A neutral O vacancy in H4FeO2Cl2 (C2/m) (36-atom cell) was studied in DFT-PBE, where its total spin moment per cell equals 16 μ_B and its largest on-site spin moment equals 3.585 μ_B.